Computed values

Compound; Space group; Functional; Result
Al5Ni2Mn; No. 139; PBEsol; E_form -0.42 eV/atom
Zn3MgSeSTe2; No. 8; evGW@r2SCAN; calculated band gap 2.89 eV